| Crystal | Space group | Method | Remark | Result |
|---|---|---|---|---|
| tetragonal BaSrCa$_2$P$_2$O | I4mm, no. 107 | HISS | - | volume per atom 24.5 A^3/atom |
| NaCuInGaTe4 | I-4 | PBEsol | - | Debye temperature from elastic constants 152.2 K |
| hexagonal Sr$_2$NiCuSb$_2$ | P-6m2, no. 187 | r²SCAN | doubtful | phonon resistivity ρ$_{ph}$ parallel to c at T = 300 K 675.0 μΩ·cm |
| trigonal BaSr$_2$As$_2$ | P-3m1, no. 164 | HSE06 | - | lowest zone-center optical phonon frequency (negative if imaginary) 66.87 cm⁻¹ |
| CsRbAuF6 | Cm | PET-MAD-S 1.6 (machine-learned potential) | without LO-TO splitting | highest optical phonon frequency at Γ 574 cm⁻¹ |
| V$_2$AlC MAX phase | P6$_3$/mmc, no. 194 | PBEsol | - | electronic density of states near the Fermi level (within about 0.2 eV) 0.550 states/eV per atom |
| monoclinic Hf$_2$TiTe$_3$H$_6$ | Cm, no. 8 | HISS+SOC | - | volume per atom 13.2 A^3/atom |
| orthorhombic Hf$_2$Ti$_2$N$_3$ | Imm2, no. 44 | MACE-MPA-0 (machine-learned potential) | - | bulk modulus B$_0$ 239 GPa |